| Compound | System | Method | Effective coordination of Si atoms | Average bond length of Si [Å] | Effective coordination of Zr atoms | Average bond length of Zr [Å] | Effective coordination of O atoms | Average bond length of O [Å] |
|---|---|---|---|---|---|---|---|---|
| polar orthorhombic (Pca21) ZrO2 with Si on 6.25% of the cation sites | (111) film at 0% biaxial strain, one quasi-random Zr30Si2O64 cell | r2SCAN+rVV10 | 4.8 | 1.734 | 6.4 | 2.131 | 3.0 | 2.083 |